Computed values

Q: What does r2SCAN+rVV10 give for a Ti atom (in Cl2Ti; bonded to 2 Cl, and to N of the surface) of the adsorbed product of the step TiCl3* → TiCl2* + Cl* (earlier: TiCl4 dissociates at its bond to Cl) on bare TiN (100) substrate (coverage = 0.86/nm2) (remark: the product may have lower forms)?
A: The bond length Ti-Cl is 2.30 Å, the bond length Ti-N (to the surface) is 1.88 Å and the height above the adsorbate-free surface's top heavy atom is 1.9 Å.